Compound	System	Method	Remark	Result
amorphous carbon-doped silicon oxide (SiCOH) with a methyl/Si molar ratio of unity (represented by Si₂₂C₂₂O₃₃H₆₆)	reaction Si-CH3 + HCl → Si-Cl + CH4 of one molecule with one Si-CH3 bond, mean over 3 typical bonds	r2SCAN on r2SCAN+rVV10 geometries	the same calculation in r2SCAN+rVV10 missed its lab check on reaction energies; the glass is a bond-switching model	energy change on reaction (starting from the free gas and the empty glass, by-product lost to the gas phase, negative if energetically favoured) -1.12 eV
reaction CCHCHCHC* → CHCHCHC* + C* on Si-terminated hexagonal MoSi2(10-11)	-	optB88-vdW//rev-vdW-DF2	not checked against measurements	surface reaction energy ΔE, each adsorbate in its own cell 0.35 eV
reaction cod* → cyclo[CCH2CH2CHCHCH2CH2CH]* + H* on Ir(211)	cod: 1,5-cyclooctadiene	r2SCAN+rVV10//rev-vdW-DF2	not checked against measurements	surface reaction energy ΔE, each adsorbate in its own cell -0.59 eV
OH-covered Cu₂O(100) (5.6 bridging OH per nm²), a model for native Cu oxide	reaction O-H* + MoCp2H2 → O-MoH(C5H5)2* + H2 (MoCp2H2 = bis(cyclopentadienyl)dihydridomolybdenum), 1.43 nm² cell	HSE06-D3(BJ)//r2SCAN+rVV10	not checked against measurements	ΔEr for non-interacting reactants going to non-interacting products -0.13 eV
otherwise clean Si(001)-2×1, with one C atom just under the site	reaction SiH3* → SiH2* + H* (decomposition of an adsorbed fragment; the group's H moves to a surface Si atom that is three or more bonds from its site, and its Si atom bonds to a surface Si atom that is two bonds from its site) at the two atoms of one dimer (Si-SiH3 and Si-H), 2.36 nm² cell	rev-vdW-DF2//r2SCAN+rVV10	not checked against measurements; a state with two lone dangling bonds may have a lower, spin-polarized form	reaction energy (ΔE_rxn) -0.90 eV
*(CH₃)₃CNH → *(CH₃)₃CN + *H over W(110)	-	RPBE//rev-vdW-DF2	not checked against measurements	surface reaction energy ΔE, each adsorbate in its own cell -1.15 eV
CH₃NH₂(a) → CH₃NH(a) + H(a) step on the C49-TiSi₂(021) slab terminated by Si (bulk cell with a < c < b)	-	rev-vdW-DF2	not checked against measurements	surface reaction energy ΔE, each adsorbate in its own cell -0.94 eV
surface reaction Al(acac)Cl(ads) → AlCl(ads) + acac(ads) on the Al/Rh termination of RhAl(110)	acac: acetylacetonate	rev-vdW-DF2	this method puts whole depositions too far uphill	surface reaction energy ΔE, each adsorbate in its own cell 0.89 eV
amorphous TiO₂ surface bearing 4.1 OH groups per nm²	reaction O-H* + MoO2Cl2 → O-MoO2Cl* + HCl at a full inhibitor layer of butanethiol (bound by BuSH + OH* → C4H9S* + H2O; 2.7 per nm²), 1.46 nm² cell	HSE06-D3(BJ)//r2SCAN+rVV10	not checked against measurements; one patch of a glass that a learned potential made; other bonds change too; the separated products may be too high	ΔEr for non-interacting reactants going to non-interacting products -0.55 eV
AlBrI₃* → AlBrI₂* + I* step on the Al-terminated γ-TiAl(110) slab	-	optB88-vdW//rev-vdW-DF2	this method puts whole depositions too far uphill	surface reaction energy ΔE, each adsorbate in its own cell -0.68 eV
Si₃₀B₈O₇₂ model of borosilicate glass with four B for every 15 Si	reaction B-O + NH3 → B-NH2 + H-O of one molecule with one B-O bond, at one 1.36 Å bond picked as typical, with the attacked B bonded to 3 O, and the leaving O to 1 B and 1 Si at an angle of 143° to the bond	r2SCAN on r2SCAN+rVV10 geometries	the same calculation in r2SCAN+rVV10 missed its lab check on reaction energies; the glass is a bond-switching model	energy change on reaction, starting from the free gas and the gas-free glass (negative when favoured) 0.43 eV
reaction Ni(EtCp)* + H* → Ni* + EtCpH* on Ni(111)	EtCpH: 1-ethylcyclopentadiene	r2SCAN+rVV10//rev-vdW-DF2	this method puts whole depositions too far uphill	surface reaction energy ΔE, each adsorbate in its own cell 0.99 eV
the reaction AlH(acac)* → AlH* + acac* on Al-terminated θ-CuAl2(001)	acac: acetylacetonate	optB88-vdW//rev-vdW-DF2	this method puts whole depositions too far uphill; the surface itself rearranges	surface reaction energy ΔE, each adsorbate in its own cell 0.35 eV
the reaction CHCO* → CHC* + O* on Ru(0001) precovered with 11.8 O per nm²	1.02 nm² cell	rev-vdW-DF2	not checked against measurements; an adsorbed state may be short-lived	surface reaction energy ΔE, each adsorbate in its own cell 0.74 eV
reaction Mo(CH3NCH2)(N(CH3)2)* → Mo(N(CH3)2)* + CH3NCH2* on Mo(110)	-	RPBE//rev-vdW-DF2	this method puts whole depositions too far uphill	surface reaction energy ΔE, each adsorbate in its own cell 0.47 eV
dissociation of CH₂OH* into CH₂* and OH* on Mo/N-terminated β-Mo₂N(001)	-	RPBE//rev-vdW-DF2	not checked against measurements; the program warned about an electronic state	surface reaction energy ΔE, each adsorbate in its own cell -0.85 eV
the reaction NH2N* → NHN* + H* on N/Ti-terminated TiN(100)	-	optB88-vdW//rev-vdW-DF2	not checked against measurements	surface reaction energy ΔE, each adsorbate in its own cell 0.19 eV
surface reaction SiClF₃* → SiClF₂* + F* on the Ni-terminated δ-Ni₂Si(100) surface (axes b < a < c)	-	RPBE//rev-vdW-DF2	not checked against measurements	surface reaction energy ΔE, each adsorbate in its own cell -0.27 eV
CH₃CH₂CH₂(a) → CH₃CHCH₂(a) + H(a) on CoSi(100)-Co/Si	-	rev-vdW-DF2	not checked against measurements	surface reaction energy ΔE, each adsorbate in its own cell 0.10 eV
amorphous hydrogenated silicon carbonitride (a-SiCN:H) containing 21 at.% hydrogen (Si₄₆N₃₂C₂₆H₂₈ model)	reaction Si-N + NH3 → Si-NH2 + H-N of one molecule with one Si-N bond, at one 1.73 Å bond picked as typical, with the attacked Si bonded to 1 H, 2 N and 1 C, and the leaving N to 3 Si at angles of 123° and 126° to the bond	r2SCAN+rVV10	this method missed its lab check on reaction energies; the glass is a bond-switching model; other bonds change too; this glass's gap and easiest reactions may be those of defects; the attacked bond doesn't fully break	energy change on reaction, starting from the free gas and the gas-free glass (negative when favoured) 1.64 eV
amorphous WO3 with 4.1 OH per nm² (a model of tungsten's native oxide)	reaction O-H* + Hf(NMe2)4 → O-Hf(NMe2)3* + HNMe2 (Hf(NMe2)4 = tetrakis(dimethylamido)hafnium) at a full inhibitor layer of acetic acid (bound by AcOH + OH* → C2H3O2* + H2O; 3.4 per nm²), less one molecule per cell,, 1.46 nm² cell	r2SCAN+rVV10	not checked against measurements; its electronic state is in doubt; may be too low, as electrons probably enter the slab's coarsely sampled conduction band; one patch of a glass that a learned potential made	ΔEr for non-interacting reactants going to non-interacting products -1.43 eV
bare Cu(111) slab	reaction Ru(EtCp)(NC4H4) → C11H12NRu* + H* (by C-H scission; Ru(EtCp)(NC4H4) = (ethylcyclopentadienyl)(pyrrolyl)ruthenium), 0.88 nm² cell	RPBE//r2SCAN+rVV10	not checked against measurements	ΔE_rxn (separated reactants → adsorbed products, surface annealed) 1.29 eV
SiOCN (amorphous, 11 at% H, model formula Si₄₀O₄₀N₁₈C₁₀H₁₄)	reaction Si-N + NH3 → Si-NH2 + H-N of one molecule with one Si-N bond, at one 1.77 Å bond picked as typical, with the attacked Si bonded to 1 O and 3 N, and the leaving N to 3 Si at angles of 119° and 122° to the bond	rev-vdW-DF2 on r2SCAN+rVV10 geometries	the same calculation in r2SCAN+rVV10 missed its lab check on reaction energies; the glass is a bond-switching model	energy change on reaction, starting from the free gas and the gas-free glass (negative when favoured) 1.18 eV
reaction Al(iPr-amd)(CH3)2* → Al(iPr-amd)(CH3)* + CH3* on Al/Ni-terminated NiAl(110)	iPr-amd: N,N'-diisopropylacetamidinate	RPBE//rev-vdW-DF2	this method puts whole depositions too far uphill	surface reaction energy ΔE, each adsorbate in its own cell 0.36 eV
amorphous Si₂N₂O network	reaction Si-N + H2 → Si-H + H-N of one molecule with one Si-N bond, at one 1.75 Å bond picked as typical, with the attacked Si bonded to 1 O and 3 N, and the leaving N to 3 Si at angles of 119° and 132° to the bond	r2SCAN+rVV10	this method missed its lab check on reaction energies; a learned potential made the glass	energy change on reaction, starting from the free gas and the gas-free glass (negative when favoured) 1.71 eV
the reaction CoO(Cp)* → Co(Cp)* + O* on Co(0001)	-	r2SCAN+rVV10//rev-vdW-DF2	this method puts whole depositions too far uphill	surface reaction energy ΔE, each adsorbate in its own cell 0.08 eV
a-InGaZnO₄ surface, OH coverage 6.9 nm⁻²	etch step *Ga + *OH + HF(g) + HF(g) → *Ga-F + HF(g) + H2O(g) (HF turning OH into H2O, with a second HF as the proton's relay, with its F going to Ga), 1.16 nm² cell	HSE06-D3(BJ)//r2SCAN+rVV10	not checked against measurements; one patch of a glass that a learned potential made; the product is barely a minimum; the surface is metastable, as it has a lower form	reaction energy to the adsorbed products, referenced to the separated reactants, excluding desorption -1.62 eV; desorption energy of the two gaseous products together 1.28 eV
a-Si₃N₄ with 4.3 NH₂/nm² and 4.3 NH/nm²	reaction triazole → C2H2N3* + H* (by N-H scission, opening one of the surface's Si-N bonds; triazole = 1,2,4-triazole), 1.16 nm² cell	HSE06-D3(BJ)//r2SCAN+rVV10	not checked against measurements; its edge-sharing tetrahedra may be unusually reactive; one patch of a glass that a learned potential made; the slab has a lower form	ΔEr for forming the adsorbed products from the non-interacting reactants -0.92 eV
amorphous Al₂SiO₅ network	reaction Al-O + HF → Al-F + H-O of one molecule with one Al-O bond, at one 1.8 Å bond picked as typical, with the attacked Al bonded to 4 O, and the leaving O to 3 Al at angles of 123° and 127° to the bond	rev-vdW-DF2 on r2SCAN+rVV10 geometries	the same calculation in r2SCAN+rVV10 missed its lab check on reaction energies; a learned potential made the glass; other bonds change too; the search is unsure in glasses with a metal; the molecule falls apart with no barrier; the attacked bond doesn't fully break	energy change on reaction, starting from the free gas and the gas-free glass (negative when favoured) 0.16 eV
reaction Al(CH₃)₃Cl* + Ta(CH₃)₃Cl* → Ta(CH₃)₄Cl* + Al(CH₃)₂Cl* on the Al-terminated Al₃Ta(110) surface	-	r2SCAN+rVV10//rev-vdW-DF2	this method puts whole depositions too far uphill	surface reaction energy ΔE, each adsorbate in its own cell 0.04 eV
reaction Ni(Cp)* → Ni* + (Cp)* on Ni/Si-terminated NiSi(111)	-	rev-vdW-DF2	this method puts whole depositions too far uphill	surface reaction energy ΔE, each adsorbate in its own cell -0.29 eV
decomposition of adsorbed CH₂CH to adsorbed C₂H₂ and adsorbed H on silicon-terminated TiSi(210) (indexed with b < c < a)	-	optB88-vdW//rev-vdW-DF2	not checked against measurements	surface reaction energy ΔE, each adsorbate in its own cell 0.08 eV